DFT results

Calculations on Br2GeH2 [#12] (keeping the GeH2Cl2 lattice) with r2SCAN+rVV10 yield an average nearest-neighbor distance of 1.965 Å and an avg. NN distance at the Br site (4 neighbors) of 2.817 Å.
Calculations on Mn2N [P-31m] with LDA yield a net magnetization of 1.29 Bohr magnetons per atom.
With HSE06, we obtain for N2O3Sc6 [#12] a computed band gap of 0.00 eV.
Calculations on Ba2GeSiTe6 [#2] (P-1-type order, 100% pairs of dissimilar atoms) with BEEF-vdW (remark: doubtful: it includes the strain energy of another functional's geometry) yield an energy relative to the ordered P1 structure of -0.753 meV/atom.
With AK13, we obtain for Cl5GaNa4 [#12] a computed minimum vertical band gap of 5.211 eV.
Calculations on AlInS3 [#194] (+2% biaxial (10-10) strain at constant perpendicular cell length) with PBEsol yield a hole conductivity effective mass (directional harmonic mean) of 0.880 m0, a strain energy per atom of 8.971 meV/atom and a mean in-plane stress (negative in compression) of 3.449 GPa.
Calculations on AuCuTi [#191] with LDA (remark: doubtful: it includes the strain energy of another functional's geometry) yield a heat of formation of -0.16 eV per atom.
Calculations on HRbSeZn [#166] with PBEsol yield a volume per atom of 22.4 Å³/atom.